Calculated properties

Q: What does r2SCAN+rVV10 give for RbHgScF6 (Pmmm) (no spin)?
A: The calculated least direct gap is 4.39 eV.

Task: estimate the PBE0 result for lithium carbonate (Cmc2_1, #36).
Answer: formation energy -1.95 eV per atom
Experiment gives Li2CO3 (C2/c) a formation enthalpy of -289.7 kcal/mol (298 K).

Q: What does r²SCAN give for CeCo2Ni3 (Cmmm, #65)?
A: The largest atomic moment is 1.58 μB, the magnetisation is 0.46 T and the size of the spin polarisation at Fermi level is 65 %.

Q: What does r²SCAN give for UNi4B (P6/mmm, #191)?
A: The density is 10.98 g/cm³, the energy above competing phases is -32 meV/atom, the cohesive energy is 5.39 eV/atom and the states at Fermi level is 0.62 per eV per atom.

Q: What does r2SCAN+rVV10 give for Ca3B2O4F4 (C2)?
A: The density is 3.03 g/cm³, the energy above competing phases is 69 meV/atom and the cohesive energy is 6.14 eV/atom.

Q: What does PET-MAD, harmonic (on a structure that the potential relaxed and DFT didn't) give for Zr6RuRhCu (I4cm)?
A: The lowest optical phonon at Γ (negative if imaginary) by a learned potential is 60 cm⁻¹, the highest phonon at Γ without the LO shift by a learned potential is 218 cm⁻¹, the lowest phonon among the waves that double the cell (negative if imaginary) by a learned potential is 28 cm⁻¹, the most imaginary phonon (negative, or 0 if there is none) by a learned potential is 0 cm⁻¹, the top of the phonon spectrum by a learned potential is 218 cm⁻¹ and the mean phonon frequency by a learned potential is 123 cm⁻¹.

Q: What does r²SCAN give for Fe2SnS4 (I4, #79)?
A: The calculated band gap is 0.97 eV.

Task: estimate the r2SCAN+rVV10 result for TlTaSe3 (Pnma, #62).
Answer: formation energy -0.76 eV per atom

Task: estimate the r2SCAN+rVV10 result for Rb2TlInCl6 (Fm-3m, #225).
Answer: volume 32.6 Å³ per atom

Task: estimate the r²SCAN result for Cs4CrAgAs3 (P21/m).
Answer: formation energy -0.48 eV per atom

Task: estimate the HSE result for NaSnVO4 (Imma, #74).
Answer: calculated least direct gap 2.80 eV

Q: What does HSE give for Ge2HS4Cl (P1, #1)?
A: The calculated least direct gap is 4.07 eV.

Task: estimate the GGA-PBE result for Li2MnF4 (I4/mmm, #139).
Answer: density 3.05 g/cm³, energy above competing phases 66 meV/atom and cohesive energy 4.30 eV/atom

Task: estimate the r²SCAN result for La2CuSbS5 (Ima2, #46).
Answer: bulk modulus 65 GPa

Task: estimate the GGA-PBE result for EuPt2In (P6_3/mmc, #194).
Answer: calculated band gap 0.00 eV

Task: estimate the r2SCAN+rVV10 result for CsV2OS2 (P4/mmm).
Answer: calculated band gap 0.00 eV

Q: What does r2SCAN+U give for NaLi3Cr3F12 (Pnnn, #48) (remark: the magnetic order is undecided)?
A: The largest atomic moment is 3.14 μB, the magnetisation is 0.56 T and the lead of parallel spins over the best other order is 0.0 meV per magnetic atom.

Q: What does r2SCAN+rVV10 give for TlBa2Br5 (I4/mcm, #140)?
A: The formation energy is -2.10 eV per atom.

Task: estimate the r²SCAN result for Sc2Ir5Si2B (P4/mbm, #127).
Answer: calculated band gap 0.00 eV

Task: estimate the r2SCAN+rVV10 result for Hg3Te2Cl2 (I2_13, #199).
Answer: net magnetic moment 0.00 μB per atom

Task: estimate the r²SCAN result for RhBi2 (P21/c).
Answer: formation energy -0.22 eV per atom

Q: What does r²SCAN give for Li4IrO5 (C2/c, #15)?
A: The density is 5.80 g/cm³ and the cohesive energy is 4.43 eV/atom.

Task: estimate the GGA-PBE result for Zr6NiSb2 (P-62m, #189).
Answer: net magnetic moment 0.00 μB per atom

Task: estimate the r²SCAN result for CaFe2Se4 (Cmmm).
Answer: density 4.28 g/cm³ and cohesive energy 3.93 eV/atom

Task: estimate the r²SCAN result for Ba4O3I2 (Ibam, #72).
Answer: calculated band gap 3.58 eV

Q: What does r²SCAN give for RbAg5Se3 (P4/nbm, #125)?
A: The density is 6.93 g/cm³, the energy above competing phases is 3 meV/atom, the cohesive energy is 2.91 eV/atom and the states at Fermi level is 0.05 per eV per atom.

Task: estimate the HSE06+D3 result for LaBiO2Se (Cmcm).
Answer: net magnetic moment 0.00 μB per atom

Task: estimate the GGA-PBE result for alpha-copper indium diselenide.
Answer: net magnetic moment 0.00 μB per atom

Task: estimate the a study of an altermagnet's splitting in HSE06 (with r2SCAN+U's k-mesh correction) result for spherocobaltite (cobalt carbonate) (remark: from a coarse k-mesh).
Answer: mean altermagnetic splitting in HSE06 0.050 eV

Q: What does r2SCAN+rVV10 give for NaCa2P (P6_3/mmc, #194)?
A: The net magnetic moment is 0.00 μB per atom.

Q: What does r2SCAN+U give for AgMn(CO3)2 (P-1, #2)?
A: The density is 4.30 g/cm³ and the energy above competing phases is -3 meV/atom.

Task: estimate the a learned potential, on a structure that the potential relaxed and DFT didn't result for Li2Be11H24 (P-4, #81).
Answer: volume by a learned potential, on a structure that it relaxed and DFT didn't 8.02 Å³ per atom, formation energy by a learned potential, on a structure that it relaxed and DFT didn't -0.141 eV per atom and energy above rivals by a learned potential, on a structure that it relaxed and DFT didn't 17 meV per atom